DFT results

formula  case  theory  remark  result
amorphous SiO$_2$ with 4.1 OH per 100 Å² of surface  bis(dimethylamino)dimethylsilane adsorbed, 1.45 nm² cell, gas at 10 Pa  transition-state theory on r2SCAN+rVV10  not checked against measurements; one patch of a glass that a learned potential made; the slab has a lower form  log10 of the equilibrium fractional coverage of the molecular (non-dissociated) precursor state at 250 °C, ignoring its reactions -4.2
otherwise uncovered Si(001)-2×1 surface, one Ge atom buried just below the reacting site  reaction Cl* + H* → HCl(g) (recombinative desorption) at the two atoms of one dimer (Si-Cl and Si-H), 2.36 nm² cell  RPBE//r2SCAN+rVV10  not checked against measurements  ΔE$_{rxn}$ (separated products) 2.32 eV; reaction energy with products still adsorbed 2.41 eV; energy cost of desorbing the gaseous product from the surface -0.08 eV
non-polar orthorhombic (Pbcn) HfO2 with Zr on 25% of the cation sites, with the dopants filling adjacent cation planes in turn, normal to the polar phase's a axis  stress-free, Hf24Zr8O64 cell  HSE06 on r2SCAN+rVV10 geometries  -  calculated VBM–CBM gap (counting any defect levels) 6.3 eV
In2O3 (Ia-3) with Si on 3.12% of the In sites (9.5×10²⁰ cm⁻³)  periodic array of neutral dopants, site beside 6 O, at the undoped r2SCAN lattice, site symmetry -3, no spin-orbit coupling  LAK on r2SCAN geometries  not checked against measurements; another form is close in energy, and other methods may prefer it  Fermi-surface band velocity as a fraction of the undoped band's, corrected for folding by the dopant superlattice 0.98; retained spectral weight (unfolded band, Fermi surface) 97 %; Si contribution to the band at the Fermi level 0.8 %; projected weight of the undoped band on the atom to be replaced, at the Fermi surface 1.8 %